Computed values

Crystal  Case  Theory  Remark  Result
amorphous oxide of In and Ga in the atomic ratio 2:1  O atom (neighbours Ga at 1.93 Å (which has 5 O), In at 2.11 Å (6 O), In at 2.18 Å (5 O); 1.87 Å from the defect) at an O vacancy (charge +2; the missing O was bonded to 3 In and 1 Ga; nearest metals Ga at 2.1 Å, In at 2.2 Å, In at 2.6 Å, In at 2.6 Å and Ga at 3.3 Å), smeared by 1 eV, energy axis anchored to the peak position measured for ZnO  r2SCAN with half a core hole  not checked against measurements; a learned potential made the glass  peak cross-section of the O K-edge absorption (1st of 4 peaks) 1.22 Mb; peak cross-section of the O K-edge absorption (2nd of 4 peaks) 0.86 Mb; peak cross-section of the O K-edge absorption (3rd of 4 peaks) 0.66 Mb; peak cross-section of the O K-edge absorption (4th of 4 peaks) 0.45 Mb
amorphous oxide of In and Zn in the atomic ratio 2:1  O atom (neighbours In at 2.07 Å (which has 5 O), In at 2.10 Å (5 O), In at 2.13 Å (5 O); 2.63 Å from the defect) at an O vacancy (charge 0; the missing O was bonded to 3 In and 1 Zn; nearest metals In at 1.6 Å, In at 2.1 Å, In at 2.4 Å, Zn at 2.7 Å and In at 3.7 Å), smeared by 1 eV, energy axis anchored to the peak position measured for ZnO  r2SCAN with half a core hole  not checked against measurements; a learned potential made the glass; it may ionize in a larger cell  peak cross-section of the O K-edge absorption (1st of 6 peaks) 1.01 Mb; peak cross-section of the O K-edge absorption (2nd of 6 peaks) 0.78 Mb; peak cross-section of the O K-edge absorption (3rd of 6 peaks) 0.80 Mb; peak cross-section of the O K-edge absorption (4th of 6 peaks) 0.81 Mb; peak cross-section of the O K-edge absorption (5th of 6 peaks) 0.40 Mb; peak cross-section of the O K-edge absorption (6th of 6 peaks) 0.45 Mb
amorphous Ga-Zn oxide (Ga:Zn = 1:1)  O atom (neighbours Ga at 1.83 Å (which has 4 O), Ga at 1.83 Å (4 O), Zn at 2.05 Å (5 O)), defect-free, quenched sample 1, 1 eV broadening, energy scale calibrated to ZnO's measured peak  LAK with a full core hole on r2SCAN geometries  not checked against measurements; a learned potential made the glass  peak cross-section of the O K-edge absorption (1st of 3 peaks) 1.17 Mb; peak cross-section of the O K-edge absorption (2nd of 3 peaks) 0.77 Mb; peak cross-section of the O K-edge absorption (3rd of 3 peaks) 0.57 Mb
InGaZnO₄ (amorphous, low density, 5.53 g/cm³)  O atom (neighbours In at 2.09 Å (which has 5 O), In at 2.14 Å (4 O), In at 2.21 Å (5 O), In at 2.21 Å (6 O)), quenched, defect-free, sample ID 7, 1 eV broadening applied, energy calibrant: measured ZnO peak  r2SCAN with half a core hole  not checked against measurements; a learned potential made the glass  peak cross-section of the O K-edge absorption (1st of 3 peaks) 1.13 Mb; peak cross-section of the O K-edge absorption (2nd of 3 peaks) 0.98 Mb; peak cross-section of the O K-edge absorption (3rd of 3 peaks) 0.84 Mb
amorphous oxide of Ga and Zn in the atomic ratio 1:5  O atom (neighbours Ga at 1.85 Å (which has 5 O), Zn at 1.89 Å (4 O), Zn at 1.97 Å (4 O), Zn at 2.14 Å (4 O)), quenched, defect-free, sample ID 6, 1 eV broadening applied, energy calibrant: measured ZnO peak  r2SCAN with half a core hole  not checked against measurements; a learned potential made the glass  peak cross-section of the O K-edge absorption (1st of 2 peaks) 1.37 Mb; peak cross-section of the O K-edge absorption (2nd of 2 peaks) 0.77 Mb